beta-Zn2P2O7 (space group C2/m) | GGA-PBEsol | hole effective mass (harmonic mean over directions) 1.350 mₑ | median energy of optical transitions 11.01 eV
BaMnOsO6 (space group P-31m) | PET-OMat-S (machine-learned potential) | Hill-averaged shear modulus GH 22.49 GPa | E_Hill 59.98 GPa | ω_max(Γ) of the simulation cell 624.0 1/cm | energy difference ΔE with respect to the P312 ordered configuration 114.0 meV atom⁻¹ | isotropic Poisson ratio (VRH) 0.333 | polycrystalline P-wave velocity 3.954 km s⁻¹